[r2SCAN + spin-orbit coupling] AlVO4 (P-1), holes (remark: The holes are so heavy that they may hop rather than move in bands, which the calculation assumes): 600 K Seebeck coefficient when doped to 1e+18 carriers per cubic centimeter = 753 μV K⁻¹, 600 K Seebeck coefficient when doped to 1e+19 carriers per cubic centimeter = 555 μV K⁻¹, 600 K Seebeck coefficient when doped to 1e+20 carriers per cubic centimeter = 356 μV K⁻¹, 600 K Seebeck coefficient when doped to 1e+21 carriers per cubic centimeter = 158 μV K⁻¹
[HSE06 + spin-orbit coupling] orthorhombic Ca2MgO3 (Immm), hole transport: 600 K Seebeck coefficient when doped to 1e+18 carriers per cubic centimeter = 722 μV K⁻¹, 600 K Seebeck coefficient when doped to 1e+19 carriers per cubic centimeter = 524 μV K⁻¹, 600 K Seebeck coefficient when doped to 1e+20 carriers per cubic centimeter = 331 μV K⁻¹, 600 K Seebeck coefficient when doped to 1e+21 carriers per cubic centimeter = 165 μV K⁻¹
[r2SCAN + spin-orbit coupling] monoclinic Na2P2S6 (P2_1/m), conduction-band electrons: 600 K Seebeck coefficient when doped to 1e+18 carriers per cubic centimeter = -715 μV K⁻¹, 600 K Seebeck coefficient when doped to 1e+19 carriers per cubic centimeter = -516 μV K⁻¹, 600 K Seebeck coefficient when doped to 1e+20 carriers per cubic centimeter = -318 μV K⁻¹, 600 K Seebeck coefficient when doped to 1e+21 carriers per cubic centimeter = -125 μV K⁻¹
[r2SCAN + spin-orbit coupling] monoclinic UO2(SeO3) (P2_1/m), hole transport: 600 K Seebeck coefficient when doped to 1e+18 carriers per cubic centimeter = 736 μV K⁻¹, 600 K Seebeck coefficient when doped to 1e+19 carriers per cubic centimeter = 537 μV K⁻¹, 600 K Seebeck coefficient when doped to 1e+20 carriers per cubic centimeter = 340 μV K⁻¹, 600 K Seebeck coefficient when doped to 1e+21 carriers per cubic centimeter = 152 μV K⁻¹
[r2SCAN + spin-orbit coupling] trigonal Sr3Ga3Ge2TaO14 (P321), conduction-band electrons: 600 K Seebeck coefficient when doped to 1e+18 carriers per cubic centimeter = -488 μV K⁻¹, 600 K Seebeck coefficient when doped to 1e+19 carriers per cubic centimeter = -293 μV K⁻¹, 600 K Seebeck coefficient when doped to 1e+20 carriers per cubic centimeter = -122 μV K⁻¹
[HSE06 + spin-orbit coupling] wurtz-stannite AgCd2GaSe4, hole transport: 600 K Seebeck coefficient when doped to 1e+18 carriers per cubic centimeter = 589 μV K⁻¹, 600 K Seebeck coefficient when doped to 1e+19 carriers per cubic centimeter = 393 μV K⁻¹, 600 K Seebeck coefficient when doped to 1e+20 carriers per cubic centimeter = 212 μV K⁻¹, 600 K Seebeck coefficient when doped to 1e+21 carriers per cubic centimeter = 77 μV K⁻¹
[r2SCAN + spin-orbit coupling] orthorhombic HgSO4 (Pmn2_1), conduction-band electrons: 600 K Seebeck coefficient when doped to 1e+18 carriers per cubic centimeter = -462 μV K⁻¹, 600 K Seebeck coefficient when doped to 1e+19 carriers per cubic centimeter = -268 μV K⁻¹, 600 K Seebeck coefficient when doped to 1e+20 carriers per cubic centimeter = -103 μV K⁻¹
[r2SCAN + spin-orbit coupling] monoclinic Bi4V2O11 (Cm), hole transport: 600 K Seebeck coefficient when doped to 1e+18 carriers per cubic centimeter = 692 μV K⁻¹, 600 K Seebeck coefficient when doped to 1e+19 carriers per cubic centimeter = 494 μV K⁻¹, 600 K Seebeck coefficient when doped to 1e+20 carriers per cubic centimeter = 297 μV K⁻¹, 600 K Seebeck coefficient when doped to 1e+21 carriers per cubic centimeter = 114 μV K⁻¹
[r2SCAN + spin-orbit coupling] P-Cu2WS4, hole transport: 600 K Seebeck coefficient when doped to 1e+18 carriers per cubic centimeter = 724 μV K⁻¹, 600 K Seebeck coefficient when doped to 1e+19 carriers per cubic centimeter = 526 μV K⁻¹, 600 K Seebeck coefficient when doped to 1e+20 carriers per cubic centimeter = 331 μV K⁻¹, 600 K Seebeck coefficient when doped to 1e+21 carriers per cubic centimeter = 150 μV K⁻¹
[HSE06 + spin-orbit coupling] trigonal BaCa2P2 (P-3m1), conduction-band electrons: 600 K Seebeck coefficient when doped to 1e+18 carriers per cubic centimeter = -618 μV K⁻¹, 600 K Seebeck coefficient when doped to 1e+19 carriers per cubic centimeter = -420 μV K⁻¹, 600 K Seebeck coefficient when doped to 1e+20 carriers per cubic centimeter = -228 μV K⁻¹, 600 K Seebeck coefficient when doped to 1e+21 carriers per cubic centimeter = -78 μV K⁻¹
[HSE06 + spin-orbit coupling] monoclinic SiSe2 (P2_1/c), hole transport: 600 K Seebeck coefficient when doped to 1e+18 carriers per cubic centimeter = 769 μV K⁻¹, 600 K Seebeck coefficient when doped to 1e+19 carriers per cubic centimeter = 570 μV K⁻¹, 600 K Seebeck coefficient when doped to 1e+20 carriers per cubic centimeter = 372 μV K⁻¹, 600 K Seebeck coefficient when doped to 1e+21 carriers per cubic centimeter = 173 μV K⁻¹
[HSE06 + spin-orbit coupling] triclinic SbSeS5 (P1), conduction-band electrons: 600 K Seebeck coefficient when doped to 1e+18 carriers per cubic centimeter = -617 μV K⁻¹, 600 K Seebeck coefficient when doped to 1e+19 carriers per cubic centimeter = -418 μV K⁻¹, 600 K Seebeck coefficient when doped to 1e+20 carriers per cubic centimeter = -222 μV K⁻¹, 600 K Seebeck coefficient when doped to 1e+21 carriers per cubic centimeter = -44 μV K⁻¹
[HSE06 + spin-orbit coupling] orthorhombic Ta2O5 (Pmma), hole transport: 600 K Seebeck coefficient when doped to 1e+18 carriers per cubic centimeter = 680 μV K⁻¹, 600 K Seebeck coefficient when doped to 1e+19 carriers per cubic centimeter = 482 μV K⁻¹, 600 K Seebeck coefficient when doped to 1e+20 carriers per cubic centimeter = 288 μV K⁻¹, 600 K Seebeck coefficient when doped to 1e+21 carriers per cubic centimeter = 129 μV K⁻¹
[HSE06 + spin-orbit coupling] vacancy-ordered double perovskite Cs2PtCl6, conduction-band electrons: 600 K Seebeck coefficient when doped to 1e+18 carriers per cubic centimeter = -651 μV K⁻¹, 600 K Seebeck coefficient when doped to 1e+19 carriers per cubic centimeter = -453 μV K⁻¹, 600 K Seebeck coefficient when doped to 1e+20 carriers per cubic centimeter = -259 μV K⁻¹, 600 K Seebeck coefficient when doped to 1e+21 carriers per cubic centimeter = -91 μV K⁻¹
[HSE06 + spin-orbit coupling] monoclinic CsNa2Be6(BO3)5 (C2), conduction-band electrons: 600 K Seebeck coefficient when doped to 1e+18 carriers per cubic centimeter = -510 μV K⁻¹, 600 K Seebeck coefficient when doped to 1e+19 carriers per cubic centimeter = -314 μV K⁻¹, 600 K Seebeck coefficient when doped to 1e+20 carriers per cubic centimeter = -136 μV K⁻¹
[HSE06 + spin-orbit coupling] rhombohedral ScAlO3 (R-3), conduction-band electrons: 600 K Seebeck coefficient when doped to 1e+18 carriers per cubic centimeter = -829 μV K⁻¹, 600 K Seebeck coefficient when doped to 1e+19 carriers per cubic centimeter = -631 μV K⁻¹, 600 K Seebeck coefficient when doped to 1e+20 carriers per cubic centimeter = -432 μV K⁻¹, 600 K Seebeck coefficient when doped to 1e+21 carriers per cubic centimeter = -236 μV K⁻¹